GaSe-type In₂SSe homobilayer with Se-terminated inner faces and S-terminated outer faces in AbbA BccB stacking, In pairs in the middle of each layer, bottom-up stacking notation, uppercase anions
functional: DFT (LDA)
remark: not checked against measurements
vacuum-aligned VBM (upper-side vacuum): -6.086 eV
conduction band edge with respect to the vacuum level above the slab: -4.927 eV

Ti2AlC (P63/mmc), Rh on C's site
functional: RPBE on r2SCAN geometries
remark: not checked against measurements
defect formation energy of dissolved Rh, carbon chemical potential from diamond, Rh from its bulk: 4.53 eV

bare NiSi(010), in the setting Pnma, whose b is the shortest axis, C atom (bonded to H, N and C, and to Si of the surface) of intact adsorbed pyrrole, coverage 0.89 per nm²
functional: r2SCAN+rVV10
remark: the thin slab distorts; the surface is metastable, as it has a lower form
C-H bond distance: 1.09 Å
C-N bond distance: 1.54 Å
C–C bond length: 1.57 Å
bond length between adsorbate C and surface Si: 1.93 Å
vertical offset Δz from the highest non-H atom of the pre-adsorption surface: 1.6 Å

thermal ALD of ZrAl3 on Al-terminated D023-ZrAl3(110) from ZrCpCl3, then Al(CH3)3, doses: 10 Pa for 2 s then 100 Pa for 10 s, with 5 s purges
functional: a mean-field microkinetic model on optB88-vdW//rev-vdW-DF2 (worse than guessing on published processes)
remark: this model missed its lab check; the model has no sink for the precursor's carbon, so any that stays limits growth; the cycles deposit an excess of the co-reactant's metal, with solid C favoured; the co-reactant alone keeps depositing its own metal
net per-cycle Al growth at 400 °C: 3.4 atoms/nm²
net per-cycle Zr growth at 400 °C: 0.0092 atoms/nm²

SiH₃CH₃ adsorbed on Si-terminated CoSi₂(111) precovered with 1.3 iPr-amd per nm², 1.49 nm² cell, iPr-amd: N,N'-diisopropylacetamidinate
functional: rev-vdW-DF2
remark: this method missed its lab check on clean surfaces; the clean surface's cell may differ in width
change in adsorbate binding energy from the clean surface (positive = weakened, negative = strengthened): 0.01 eV

hafnon (HfSiO₄), copper dopant on a hafnium site (Cu_Hf), charge -1, spin 1, about C2v symmetry, nucleus: Si with 4 O at 1.63 Å, 3.39 Å from the atom with the most spin, mean of 2 alike
functional: DFT-HSE06
∫(ρ↑ − ρ↓) dV over the atom's Voronoi cell: 0.003 electrons
spin-up minus spin-down p occupation in the atom's PAW sphere: 0.002 electrons
N_d↑ − N_d↓ in the atom's PAW sphere: 0.002 electrons

amorphous In-Ga oxide (In:Ga = 2:1), O atom (bonded to 3 In and 1 Ga; 3.90 Å from the defect) at an O vacancy (charge +2; the missing O was bonded to 2 In and 1 Ga; nearest metals Ga at 2.0 Å, In at 2.2 Å, In at 2.6 Å, In at 3.0 Å and Ga at 3.4 Å)
functional: DFT-r2SCAN
remark: not checked against measurements; a learned potential made the glass; without the cell's charged background, about 0.2 eV higher per unit of positive charge; with the core hole its sign may differ
initial-state contribution to the O 1s binding energy shift from the average over O atoms in the defect-free film: -0.03 eV
initial-state chemical shift of the O 1s XPS binding energy from the same atom's defect-free value: -0.07 eV

β-Si3N4(10-10) with 4.5 NH2 and 4.5 NH per nm², etch step (*N)3Si(NH2) + HF(g) + HF(g) → (*N)3SiF + HF(g) + NH3(g) (HF replacing NH2, with a second HF as the proton's relay), 1.32 nm² cell
functional: HSE06-D3(BJ)//r2SCAN+rVV10 with a CCSD(T) cluster correction
remark: r2SCAN+rVV10 missed its lab check on barriers; a higher saddle may lie on the way; the saddle covers only a later part of the step; the saddle covers only part of the step
E(TS) − E(adsorbed reactants): 1.10 eV
transition state energy E_TS referenced to the free reactants: -0.51 eV
ΔE‡_rev (adsorbed products → TS): 1.27 eV

P on Si's site with added H near the interface of SiO2 on the polar faces of 4H-SiC, 5.8 Å into the 4H-SiC from interface 1, the Si face, (0001), of 4H-SiC against SiO2
functional: DFT-HSE06
remark: one site in one model; the passivant doesn't stay bonded at the defect; this method missed its lab check
+2/0 CTL referenced to the 4H-SiC VBM: 1.38 eV

Al diffusion along the Σ7 (21-30)[0001] symmetric tilt grain boundary in hcp Ru
functional: RPBE
remark: the same calculation in r2SCAN missed its lab check
E_m of the substitutional Al–Ru vacancy pair along [45̄10]: 2.39 eV
energy barrier for Al interstitial or interstitialcy migration along [0001]: 0.99 eV

diamond-cubic Ge (Fd3̄m, #227), substitutional platinum atom (Pt_Ge), at the measured lattice, charge +1, spin 1/2, about C3v symmetry, nucleus: Ge with 4 Ge at 2.45 to 2.46 Å, 6.21 Å from the atom with the most spin, mean of 3 alike
functional: PBEsol on HSE06 geometries
remark: sensitive to the k-mesh
∫(ρ↑ − ρ↓) dV over the atom's Voronoi cell: 0.019 electrons

amorphous SiO2 with 1.4 free OH per nm², etch step (*O)2SiF2 + HF(g) → (*O)SiF3 + *OH (HF breaking the Si-O back bond; once the site has reacted with 1 HF), at the Si that starts bonded to F at 1.58, F at 1.58, O at 1.59 and O at 1.61 Å, whose 1.59 Å bond breaks, 1.45 nm² cell
functional: transition-state theory on rev-vdW-DF2//r2SCAN+rVV10
remark: r2SCAN+rVV10 missed its lab check on barriers; one patch of a glass that a learned potential made; one site of one small amorphous model; the surface is metastable, as it has a lower form
log10 of the reaction rate per free site in s⁻¹ from the gas phase at 1 Torr and 25 °C: -5.4
log10 of the reaction rate per free site in s⁻¹ from the gas phase at 1 Torr and 250 °C: -2.2
log10 of the reaction rate per free site in s⁻¹ from the gas phase at 1 Torr and 600 °C: -0.4
log₁₀[k(25 °C)/s⁻¹] for reaction from the adsorbed complex: -2.6
log₁₀[k(250 °C)/s⁻¹] for reaction from the adsorbed complex: 3.7
log₁₀[k(600 °C)/s⁻¹] for reaction from the adsorbed complex: 7.1